Computed values

PBEsol ΔSCF on r²SCAN+rVV10 geometries gives a surface Ti atom (bonded to 5 O, and to F of the adsorbate; 0.9 Å below the adsorbate-free surface's top heavy atom; one of 2 alike) beside reacted hexafluorobutadiene (rearranged) on pristine anatase TiO2(101) (at a coverage of 0.86/nm²) (remark: its lab check passed, but had no case like this; its calibration, in a metal, may not carry over; other products may be lower; less sure for a transition metal in a compound) a core-level Ti 2p3/2 binding energy (from the vacuum level of the adsorbate-free surface, calibrated to one measured line) of 462.87 eV.
optB88-vdW//rev-vdW-DF2 predicts that the reaction Rh(MeCp)(chd)* → Rh(chd)* + (MeCp)* on Rh(111) precovered with 5.7 NH per nm² (1.57 nm² cell, chd: 1,3-cyclohexadiene) (remark: the same calculation in rev-vdW-DF2 missed its lab check on clean surfaces' barriers; the barrier may be far too high, as the path may not begin at the reactant's lowest pose; the clean surface's value is doubtful; DFT didn't follow the whole path; it binds differently on the clean surface) has an energy of the transition state less that on the clean surface, both relative to the gas of 1.41 eV.
r²SCAN+rVV10 gives the band of the O-H stretch of hydrogen-bonded OH bonded to three Al (the highest in wavenumber of 3 such; one mode per cell) at the reacting site after the step O-H* + SiMe3(NMe2) → O-SiMe3* + HNMe2 on (1-102)-oriented α-Al2O3 with a hydroxylated surface (4.1 terminal and 4.1 bridging OH sites/nm²) (cell area 1.2 nm²) (remark: not checked against measurements; the product may have lower forms) an infrared intensity (per cell, field normal to the surface) of 230 km/mol.
dielectric-dependent range-separated hybrid r²SCAN predicts that substrate-free 1L 2H-MoSe2 with one Sc adatom has a most stable charge with Fermi level in mid gap of 1 e, a highest stable charge of 2 e and a lowest stable charge of -1 e.
r²SCAN on r²SCAN+rVV10 geometries gives a Cl atom (in Cl2Mo; bonded to Mo, and to 3 Ta of the surface) of reacted MoCl5 (split into Cl2Mo (on Ta) and 3 × Cl (on Ta)) on bare θ-TaN(0001), ending in Ta (at a coverage of 1.12/nm²) (remark: the surface is metastable, as it has a lower form; other products may be lower) a Bader charge of Cl (ground state) of -0.71 e, a Bader charge of Cl (with the core hole, counting its charge) of -0.23 e and an adsorbate's gain of Bader electrons with the core hole (which overstates the charge transfer) of 0.69.
LAK on r²SCAN geometries predicts that zinc-blende SiC (3C, F-43m) with 3.12% Be substitution on the Si sublattice (1.5×10²¹ dopants/cm³) (without spin-orbit coupling, r2SCAN cell size and shape kept as before doping, periodically spaced neutral dopants, local point group 3m) (remark: not checked against measurements; another form is close in energy, and other methods may prefer it; the band is ill-defined at some k-points) has a band velocity relative to the undoped band's (corrected for the array's band folding, at the Fermi surface) of 0.95, a spectral weight kept by the unfolded band (at the Fermi surface) of 79 %, a share of the band on Be (at the Fermi surface) of 4.8 % and a share of the band on the replaced atom before doping (at the Fermi surface) of 0.9 %.
HSE06 predicts that an O vacancy near the interface of SiO2 on Si3N4 (model 2) (layer: amorphous SiO2, distance from interface 1: 5.4 Å, bonded atoms: 2 Si) (remark: one site in one model; a metastable level; the carrier is trapped on other atoms nearby; its rebonding leaves an atom further out short of a bond; this method missed its lab check) has a mass-weighted displacement ΔQ between the charge states (+2/+1) of 3.7 amu^½ Å.
LDA on r²SCAN+rVV10 geometries predicts that a w-Al0.67Sc0.33N(0001) capacitor (Mo(110) electrodes, shorted, V = 0) (8 cation planes thick, ordered alloy with zigzag chains of the rarer cation, bcc Mo strained to fit the film, abrupt single-domain model, with 1/3 N removed and 1/3 O added for each outermost cation at its top interface, polarized away from the top interface) (remark: not checked against measurements) has a shift of the top interface's electron barrier from the stoichiometric interface's of 0.00 eV.
LAK on r²SCAN geometries gives an O atom (bonded to 4 In and 1 Zn; 2.60 Å from the defect) at an O vacancy holding one H (charge -1; as H on metal; the missing O was bonded to 2 In and 2 Zn; nearest metals Zn at 1.7 Å, Zn at 1.9 Å, In at 2.4 Å, Zn at 2.5 Å and Ga at 3.2 Å) in amorphous In-Ga-Zn oxide (In:Ga:Zn = 3:1:1) (remark: such values missed their lab check; a learned potential made the glass; it may ionize in a larger cell; metals trap two of the electrons, and in HSE06 such forms are almost never as stable as charge +1; includes a lasting rearrangement of the glass) a quadrupole coupling C_Q of ¹⁷O of -3.11 MHz.
ωB97M-V/C-PCM//B3LYP-D4 predicts that aqueous-phase scission of the silicon–germanium bond in SiH(GeH3)2-GeH3 (a molecular model for SiGe) by the NH2O⁻ ion (3 extra explicit H2O, [etchant] = 1 M, associative pathway) (remark: this method missed its lab check) has a Gibbs energy of the reactant complex relative to the separated reactants (25 °C) of 40.6 kJ/mol, a Gibbs energy of the first intermediate relative to the separated reactants (adduct, 25 °C) of -5.2 kJ/mol, a Gibbs energy of the second intermediate relative to the separated reactants (with the bond broken and a new group on the center, 25 °C) of 7.2 kJ/mol, a Gibbs energy of the third transition state relative to the separated reactants (H transfer, 25 °C) of 51.3 kJ/mol and a Gibbs energy of the product complex relative to the separated reactants (25 °C) of -53.6 kJ/mol.
ωB97M-V/SMD//B3LYP-D4 predicts that the second transition state in the aqueous cleavage of the Si-Sb bond of Si(OH)3-SbH2 (a cluster model of antimony-doped silicon) by OH⁻ (3 further explicit waters, etchant at 1 mol/L, associative path; at this point: Si-Sb breaks) has a Si-Sb Wiberg bond order (bond to the leaving group) of 0.38, an intrinsic atomic orbital charge on the central Si of 1.79 e and an intrinsic atomic orbital charge on the leaving Sb of -0.40 e.
r2SCAN predicts that diffusion of interstitial phosphorus in orthorhombic iridium monosilicide [Pnma] (at the highest saddle point of the 3D migration path, P with 4 Si and 6 Ir neighbors and host Si off-site, while at the energy minimum P displaces one Si and sits on its site) has a vibrational energy ħω of P in the fixed host (lowest of three modes) of 39 meV, a vibrational energy ħω of P in the fixed host (middle of three modes) of 46 meV and a vibrational energy ħω of P in the fixed host (highest of three modes) of 54 meV.
ωB97M-V//ωB97X-D3(BJ) gives gaseous NiCl2(tmeda) (name: dichloro(tetramethylethylenediamine)nickel) a change in the anion's energy on relaxing from the neutral's geometry (the anion is rearranged) of -0.41 eV.
PBE0-D3(BJ)/SMD//B3LYP-D4 gives Ge–O bond cleavage in Ge(OH)-OGeOH (a cluster model of GeO) by HF in aqueous solution (3 additional explicit waters, etchant concentration 1 mol/L, associative mechanism, alternative to the lowest-energy path located) (remark: this method missed its lab check; rough, as a constrained structure stands in for a saddle) a Gibbs energy barrier at 25 °C (largest rise from the reactants or any minimum reached first) of 27.5 kJ/mol.
r²SCAN+rVV10 gives a ferroelectric o-phase (Pca21) HfO2 (001) layer between two grounded Ti-terminated TiN (111) contacts (8 cation planes thick, rock-salt TiN strained to fit the film, abrupt single-domain model, polarization counted from cubic fluorite, with 1/2 O added for each outermost cation at its top interface, polarized toward the top interface) (remark: the same calculation in HSE06 missed its lab check) an electron barrier (interface that the polarization points away from) of 1.08 eV, an electron barrier (interface that the polarization points toward) of 0.87 eV, a hole barrier (interface that the polarization points away from) of 3.87 eV and a hole barrier (interface that the polarization points toward) of 4.09 eV.
ωB97X-D3(BJ) gives gaseous Ge(OH)(iPr-amd)⁺ (doublet, cation of: (N,N'-diisopropylacetamidinato)(hydroxo)germanium) a zero-point energy of 7.073 eV.
r²SCAN+rVV10 gives the reaction O-Al(OH)(OiPr)* + H2O → O-Al(OH)2* + iPrOH (co-reactant's ligand exchange; following O-H* + AlMe2(OiPr) → O-AlMe(OiPr)* + CH4 and then O-AlMe(OiPr)* + H2O → O-Al(OH)(OiPr)* + CH4; the grafted Al is bonded to one O and one OH of the surface) on (101)-oriented alpha-cristobalite SiO2 with a silanol number of 4.9 OH/nm2 (all single silanols) (1.63 nm² supercell) a lower bound on the transition state's imaginary frequency of 584 cm-1.
r2SCAN predicts that β-phase Ga2O3 (C2/m) at a doping level of 1.6×10²¹ cm⁻³ (Se substituting for 4.17% of the Ga atoms) (periodically repeated neutral dopants, site with 4 O neighbors and point symmetry m, r2SCAN lattice constants of the pristine host, no SOC) (remark: not checked against measurements; another form is close in energy, and other methods may prefer it) has a mean energy of the majority-spin Se p level in the conduction band (above the valence band edge) of 4.79 eV, a bottom of the majority-spin Se p level in the conduction band (above the valence band edge) of 4.36 eV, a top of the majority-spin Se p level in the conduction band (above the valence band edge) of 5.32 eV, a filling of the majority-spin Se p level in the conduction band of 0.0 % and a share on Se of the majority-spin Se p level in the conduction band of 39 %.
r²SCAN+rVV10 predicts that the reaction Ge-S + HCl → Ge-Cl + H-S of one molecule with one Ge-S bond in amorphous GeS2 (mean over 3 typical bonds) (remark: barely checked against measurements; a learned potential made the glass; probably about 0.2 eV too low, to judge by coupled cluster on molecules; at some sites a higher saddle may lie on the way) has a transition-state energy (relative to the free gas and the empty glass) of 0.95 eV and an activation barrier (from the molecule's lowest state beside the bond) of 1.11 eV.
HSE06 gives a fluorine–chlorine defect pair (F_O–Cl_O) in monoclinic zirconia [P21/c] (charge -1, spin 1/2, on the O site with 3 Zr at a mean 2.09 Å and the O site with 3 Zr at a mean 2.09 Å, about C1 symmetry, nucleus: Zr with 6 O at 2.09 to 2.37 Å and 1 Cl at 2.49 Å, with the most spin) (remark: hardly checked against measurements for such a metal; this charge is never the stable one; the orbital term is left out, and may be large; the isotropic part lacks core polarization) an axial ⁹¹Zr hyperfine coupling b (A∥ = a + 2b) of -11.3 MHz.
r²SCAN + Kubo-Greenwood on PBEsol geometries gives site-exchange disorder in tetragonal iron disilicide [P4/mmm] (Bragg–Williams S = 0.74 (1 perfect order, 0 complete disorder), ferromagnetic initial moments, no thermal vibrations, orientationally averaged) (remark: not checked against measurements; the true value may be far higher, owing to localization; the host has few or slow carriers, so it may be off severalfold; not fully relaxed; this functional tends to overestimate metals' moments) a residual resistivity of one spin channel alone (spin parallel to the starting moments) of 590 μΩ cm and a residual resistivity of one spin channel alone (spin antiparallel to the starting moments) of 1100 μΩ cm.
r2SCAN predicts that a Zn atom (bonded to 5 O; 2.15 Å from the defect) at an O vacancy with two H 3.6 and 3.9 Å away (charge +2; as one H on metal and a hydroxyl; the missing O was bonded to 1 In and 3 Zn; the metals nearest to the vacant site are Zn at 1.7 Å, Zn at 2.2 Å, Zn at 2.2 Å, In at 2.5 Å and Zn at 3.0 Å) in amorphous phase of In-Ga-Zn-O with 2:1:3 cation stoichiometry (remark: such values missed their lab check; a learned potential made the glass) has a quadrupole coupling C_Q of ⁶⁷Zn of -24.1 MHz and a field-gradient asymmetry η of 0.76.
RPBE at r²SCAN's lattice predicts that a hydrogen–tungsten defect pair (H_i–W_Hf) in HZO [Pc] (polar orthorhombic phase, alternating Hf and Zr (001) layers, charge state -1, C1 symmetry) has a bond length H-W (at the defect) of 1.716 Å.
PBEsol on HSE06 geometries predicts that a silicon–boron defect pair (Si_Al–B_Al) in w-aluminum nitride (charge 0, spin 1/2, about C1 symmetry, nucleus: Si with 4 N at 1.69 to 1.80 Å, part of the defect, 3.78 Å from the atom with the most spin) has a net spin on the atom (in its Voronoi cell) of 0.002 electrons.
PBEsol ΔSCF on r²SCAN+rVV10 geometries gives an In atom (in C2H6In; bonded to 2 C, and to 2 P of the surface) of the adsorbed product of the step InMe3 → InMe2* + Me* on bare InP(110) surface (at a coverage of 0.68/nm²) (remark: its lab check passed, but had no case like this; its calibration, in a metal, may not carry over; the product may have lower forms) a core-level In 3d5/2 binding energy (from the vacuum level of the adsorbate-free surface, calibrated to one measured line) of 449.27 eV.
ωB97X-D3(BJ) gives the transition state of the gas-phase ligand exchange CrO2Cl2 + SiH3N(CH3)2 → CrO2(N(CH3)2)Cl + SiH3Cl (along the singlet reaction coordinate) a Si-Cl distance (forming bond) of 2.19 Å and a Si-Cl Mayer bond order (forming bond) of 0.79.
LAK on r²SCAN geometries predicts that an H on metal at an O vacancy holding one H (charge +1) in amorphous oxide of Ga and Zn in the atomic ratio 2:1 (remark: such values missed their lab check, which had only other elements; a learned potential made the glass; some sites include a lasting rearrangement of the glass) has a size of the quadrupole coupling C_Q of ²H (mean over 25 sites) of 0.075 MHz, a size of the quadrupole coupling C_Q of ²H (lowest of 25 sites) of 0.055 MHz, a size of the quadrupole coupling C_Q of ²H (highest of 25 sites) of 0.099 MHz, a scatter (1σ) of the size of the quadrupole coupling C_Q of ²H (over 25 sites) of 0.009 MHz, a size of the quadrupole coupling C_Q of ²H (mean over the 6 sites where it's bonded to 1 Ga) of 0.074 MHz and a size of the quadrupole coupling C_Q of ²H (mean over the 8 sites where it's bonded to 2 Ga) of 0.073 MHz.
PBEsol gives a free-standing (10-10) nanofilm (thickness 2.98 nm) of hexagonal cobalt [P63/mmc] (28-atomic-layer slab, Co termination on both sides, each cut 0.71 Å above the adjacent layer, 300 K, current ∥ [1-210]) (remark: not checked against measurements; a lower magnetic state may have been missed) a ballistic conductance per width (Fermi level shifted by -0.2 eV) of 41.3 G₀/nm, a ballistic conductance per width (Fermi level shifted by -0.1 eV) of 42.1 G₀/nm, a ballistic conductance per width (Fermi level shifted by +0.1 eV) of 43.5 G₀/nm and a ballistic conductance per width (Fermi level shifted by +0.2 eV) of 45.0 G₀/nm.
r²SCAN+rVV10 gives one Sr atom on free-standing pristine monolayer GaSe (where it lands) a Bader charge of Sr of 1.53 e, a Hirshfeld moment of Sr of 0.00 μB, a net spin moment of 0.0 μB, a shortest Sr-Se distance of 2.85 Å and a shortest Sr-Ga distance of 3.36 Å.
ωB97M-V/C-PCM//B3LYP-D4 gives aqueous etching of the Si-Si bond of an edge SiF2-Si on a ten-atom silicon cage capped with H (a cluster model of a (100) silicon face) by neutral HF with H3O⁺ (3 more waters included explicitly, 1 mol dm⁻³ etchant with its components already associated, proceeds associatively) (remark: this method missed its lab check; B3LYP-D4 and ωB97M-V disagree, so the saddle may be misplaced) a Gibbs energy barrier at 25 °C (largest rise from the reactants or any minimum reached first) of 127.5 kJ/mol and a log10 of the Eyring rate per bond in s⁻¹ (25 °C, 1 mol/L of preassociated etchant) of -9.6.
HSE06 on r²SCAN geometries predicts that an O atom (bonded to 2 Ga and 1 Zn; 3.71 Å from the defect) at an O vacancy (charge 0; the missing O was bonded to 3 Ga; nearest metals Ga at 1.5 Å, Ga at 1.6 Å, Ga at 2.2 Å, Ga at 3.1 Å and Zn at 3.5 Å) in amorphous oxide of Ga and Zn in the atomic ratio 5:1 (remark: such values missed their lab check; a learned potential made the glass; the sign means little, as η is near 1) has a quadrupole coupling C_Q of ¹⁷O of 5.39 MHz.
r2SCAN predicts that an H atom (neighbours Ga at 1.62 Å (which has 3 O), Zn at 1.72 Å (3 O); nearest O at 2.64 and 2.65 Å) at an O vacancy holding two H (charge +2; as one H on metal and a hydroxyl; the missing O was bonded to 1 Ga and 3 Zn; nearest metals Ga at 1.6 Å, Zn at 2.1 Å, Zn at 2.1 Å, Zn at 2.6 Å and In at 3.4 Å) in amorphous phase of In-Ga-Zn-O with 1:3:6 cation stoichiometry (remark: such values missed their lab check, which had only other elements; a learned potential made the glass) has a quadrupole coupling C_Q of ²H of 0.071 MHz and a field-gradient asymmetry η of 0.37.